Calculated properties

[PBE0-D3(BJ)] gas-phase reaction Zn(acac)2(SMe2) → Zn(acac)2 + Me2S, acac: acetylacetonato: Zn-S bond length to the leaving ligand in the reactant = 2.531 angstrom, total Wiberg-Mayer bond order to the leaving ligand = 0.17, relaxed force constant of the bond that breaks = 30 N/m, Bader charge of the leaving ligand in the reactant = 0.12 e, vertical electronic dissociation energy (unrelaxed fragments) = 82 kJ/mol